| compound | functional | lead of parallel spins with both orders on one structure [meV per magnetic atom] | change of the lead of parallel spins for each 1% more volume [meV per magnetic atom] | excess volume of parallel spins over the opposed order [%] | size of the moments with parallel spins over that in the opposed order |
|---|---|---|---|---|---|
| spinel CoRh2S4 | DFT (r2SCAN) | -107.7 | 8.71 | 1.02 | 1.14 |